First-principles data

We ran r²SCAN on Rb2Au2Sn (C2/c) and found that its real relative permittivity (n² − k²) at 633 nm is -0.99 and its imaginary part of the relative permittivity at 633 nm is 13.